Computed values

With rev-vdW-DF2, we obtain for the reaction Mo(NH2)(PF3)3* → Mo(NH)(PF3)3* + H* on Mo/N-terminated β-Mo2N(001) (remark: this method missed its lab check) an activation energy (E$_{a}$) relative to the adsorbed reactant state of 1.53 eV.
With optB88-vdW//rev-vdW-DF2, we obtain for the CH$_{2}$C adsorbate on a Si/Ti-terminated (131) slab of C54-type TiSi$_{2}$ (bulk axes a < b < c) (remark: the same calculation in rev-vdW-DF2 missed its lab check) an E$_{f}$ (vs. CH$_{4}$(g), H$_{2}$(g)) of 1.68 eV.
Calculations on an interstitial tantalum atom in Si-I with G0W0@r²SCAN + r²SCAN relaxation energies (remark: a lower state may be missing; spin-orbit coupling matters here, and is left out; less sure for a partly filled d or f shell; a charge may not be stable; not converged with the cell's size; not checked against measurements) yield a (+/0) charge transition level above the VBM of 0.61 eV. Experiment gives Si (Fd-3m) a defect level below the conduction band of 0.58 eV (for Ta, donor, probably interstitial).
With RPBE at r²SCAN's lattice, we obtain for the hydrogen–phosphorus complex (H$_{i}$–P$_{Si}$) in β-Si$_{3}$N$_{4}$ (C1 geometry, q = -2) a H-N bond distance at the defect site of 1.030 Å and a H...N separation between the hydrogen of the defect and the closest acceptor it points towards of 1.973 Å.